Calculated properties

According to r2SCAN meta-GGA, AgAsO4Zn (#82) has an electron Frohlich coupling of 1.86, an electron polaron binding of 80 meV, an electron polaron mass of 0.50 m_e, a hole Frohlich coupling of 5.75 and a mean longitudinal polar phonon of 42 meV.
At the r2SCAN meta-GGA level, P3Rh (#204) shows a formation energy of -0.67 eV/atom.
According to r2SCAN meta-GGA, Sr2CaNbO6 (C2/m) (remark: has imaginary modes; may be too low, without LO-TO splitting) has a highest phonon frequency of 745 cm-1.
According to r2SCAN+SOC, electrons in InAlTeO6 (P-31c) has a Seebeck coefficient at 900 K (doping 1e+18 per cm³) of -486 μV/K, a Seebeck coefficient at 900 K (doping 1e+19 per cm³) of -291 μV/K and a Seebeck coefficient at 900 K (doping 1e+20 per cm³) of -120 μV/K.
According to r2SCAN meta-GGA, RhAs2 (P21/c) has a mean electronic permittivity of 24.72.
At the r2SCAN meta-GGA level, SrCu(OH)4·H2O (#13) shows a vibrational free energy (50 K) of 175 meV/atom, a vibrational free energy (100 K) of 173 meV/atom, a vibrational free energy (200 K) of 165 meV/atom, a vibrational free energy (298 K) of 152 meV/atom, a vibrational free energy (600 K) of 83 meV/atom and a vibrational free energy (1000 K) of -53 meV/atom.
According to HSE06+SOC, positive charge carriers (holes) in K4Na2O6Te (#14) (remark: The holes are so heavy that they may hop rather than move in bands, which the calculation assumes) has a Seebeck coefficient at 300 K (doping 1e+18 per cm³) of 752 μV/K, a Seebeck coefficient at 300 K (doping 1e+19 per cm³) of 554 μV/K, a Seebeck coefficient at 300 K (doping 1e+20 per cm³) of 357 μV/K and a Seebeck coefficient at 300 K (doping 1e+21 per cm³) of 169 μV/K.
At the r2SCAN meta-GGA level, monoclinic AlGaO3 (#12) (remark: without LO-TO splitting) shows a highest zone-center phonon frequency of 801 cm-1.